We ran DFT-HSE06 on LN-type zinc metatitanate and found that its theoretical Eg is 4.57 eV. In the lab, ZnTiO3 (R-3) shows a band gap of 3.1 eV.
We ran r²SCAN+rVV10 on Al2Cu2Te3Se (C2) and found that its volume is 25.6 A^3/atom.
We ran r²SCAN+rVV10 on the (32-51) surface plane of nitrogen trifluoride (R3m) and found that its E_surf is 0.08 J m⁻².
When FeZrPo (F-43m) is calculated with DD-r²SCANH with spin-orbit coupling, the theoretical Eg is 0.79 eV.
When GaSCl (P2_13) is calculated with DFT-r2SCAN, the compression modulus is 8 GPa.
We ran phonons alone in r²SCAN, at 300 K on Sc5Si2S3 (Pmmn) and found that its electronic mean free path ℓ at room temperature from r²SCAN, with any spin–orbit coupling correction included is 3.9 nm and its intrinsic (phonon-limited) resistivity ρ at room temperature is 51.94 μΩ-cm.
When Sn7Al2Pt3Lu10Ce2O42 (P-3m1) is calculated with DFT-HSE06, the theoretical Eg is 2.06 eV.
When ordered K1.5Na1.5Bi (P4/nmm) is calculated with r²SCAN+rVV10, quasi-harmonic to first order, the r2SCAN thermal pressure coefficient at room temperature is 1.94 MPa/K, the Grüneisen γ (300 K, r²SCAN) is 1.54 and the r2SCAN-calculated average linear thermal expansivity at room temperature is 37.6 10⁻⁶/K.
We ran DFT-r2SCAN on germanium nitride (I-43d) and found that its calculated density is 5.77 g/cm³, its signed distance to the hull of all other phases (positive above) is 58 meV/atom and its cohesive energy is 4.50 eV per atom. Experiment gives Ge3N4 (phase not stated) a density of 5.25 g/cm³ (300 K).
We ran r²SCAN+rVV10 on the (10-16) surface plane of HfAl2S4 (P3m1) (remark: may be polar) and found that its E_surf is 0.72 J m⁻².
We ran DFT-r2SCAN on CuFeSc2 (Fm-3m) and found that its rigidity modulus is 35 GPa and its E-modulus is 93 GPa.
When CuAgSrSiTe4 (P3_1) (temperature: 300) is calculated with Boltzmann equation in the hybrid HSE06, the average frequency-normalised phonon broadening at room temperature at the HSE06 level is 11.7 %.
When trifluorosulfonium tetrafluoroborate (P3) is calculated with DFT-HSE06, the theoretical Eg is 7.74 eV.
We ran DFT-HSE06 on silicon disulfide (Pna2_1) and found that its theoretical minimum direct band gap is 4.25 eV.
When Bi11La13O24Se12 (Amm2) is calculated with DFT-HSE06, the theoretical Eg is 2.77 eV.
When aluminum oxide (C2/m) is calculated with DFT-r2SCAN, the theoretical Eg is 5.15 eV. When Al2O3 (phase not stated) is measured, the band gap is 8.7 eV.